{"formula": "ErPt2Cu", "sg": "P4/mmm", "xc": "r²SCAN", "average energy of a set of vacancies [eV]": 1.33}
{"formula": "Ti2TaSi2", "sg": "P4/mbm", "xc": "r²SCAN", "average energy of a set of vacancies [eV]": 3.02}
{"formula": "LaNiGa", "sg": "P21/c", "xc": "r²SCAN", "average energy of a set of vacancies [eV]": 1.62}
{"formula": "D03 Fe₃Al", "xc": "r²SCAN", "average energy of a set of vacancies [eV]": 0.43}
{"formula": "Be2 Fe1 Ti1", "sg": "No. 225", "xc": "r²SCAN", "average energy of a set of vacancies [eV]": 0.88}
{"formula": "Gd5 Pd2 Sb1", "sg": "No. 140", "xc": "r²SCAN", "average energy of a set of vacancies [eV]": 0.95}
{"formula": "L12 ScPt₃", "sg": "No. 221", "xc": "PBEsol", "average energy of a set of vacancies [eV]": 2.06}
{"formula": "Si1 Ta1", "sg": "No. 63", "xc": "r²SCAN", "average energy of a set of vacancies [eV]": 0.58}